{"compound": "Ca₃Sn₂O₇", "space_group": "Cmc2₁, orthorhombic", "method": "DFT-r2SCAN", "magnetic moment [μB/atom]": 0.00}
{"compound": "MgGaAlS4", "space_group": "I-4", "system": "(110) surface", "method": "DFT-r2SCAN", "E_surf [J m⁻²]": 0.73}
{"compound": "Zr6NiBi2", "space_group": "P-62m", "method": "DFT-r2SCAN", "lowest E_f (antisite pair) [eV]": 2.07}
{"compound": "DyZnGa", "space_group": "P63/mmc", "method": "DFT-r2SCAN", "density [g/cm3]": 8.29, "energy above the convex hull of competing phases [meV/atom]": 29, "total density of states (TDOS) at EF [per eV per atom]": 0.38}
{"compound": "Cu₂Al₂SeS₃", "space_group": "C2, monoclinic", "method": "an optimally tuned hybrid (PBE-based)", "tuned percentage of short-range HF exchange [%]": 26.3, "WF spread Ω for the orbital used to tune the hybrid [Å²]": 3.38}
{"compound": "K₃NaSe₂", "space_group": "P2₁/m, monoclinic", "method": "r2SCAN+rVV10", "V/N [Å³ per atom]": 30.2}
{"compound": "Ba₂Y₂O₅", "space_group": "C2/m, monoclinic", "method": "r2SCANh", "ΔEf [eV per atom]": -3.36}
{"compound": "CdZn4O5", "space_group": "Cmc21", "method": "DFT-r2SCAN", "G [GPa]": 35.3, "Young's modulus of elasticity [GPa]": 97.8}
{"compound": "α'-strontium orthosilicate(001) surface", "space_group": "Pnma, orthorhombic", "method": "r2SCAN+rVV10", "E_surf [J m⁻²]": 1.00}
{"compound": "CaNiPd3O8", "space_group": "R-3m", "system": "(0001) surface", "method": "DFT-r2SCAN", "remark": "may be polar", "E_surf [J m⁻²]": 1.10}
{"compound": "Te₂SeO₇", "space_group": "Pmn2₁, orthorhombic", "system": "orbitals: O Se Te", "method": "r2SCAN+D3", "relative Te-p weight at the valence band edge of the isolated layer [%]": 13, "O s-orbital character of the CBM in the freestanding monolayer [%]": 11, "O p-projected share of the lowest unoccupied states of the isolated monolayer [%]": 28, "Se s-orbital character of the CBM in the freestanding monolayer [%]": 10, "Se p-projected share of the lowest unoccupied states of the isolated monolayer [%]": 1, "Te s-orbital character of the CBM in the freestanding monolayer [%]": 2}
{"compound": "(HNO₃)(XeF₂)", "space_group": "Pnma, orthorhombic", "method": "r2SCAN+D4", "V/N [Å³ per atom]": 14.5}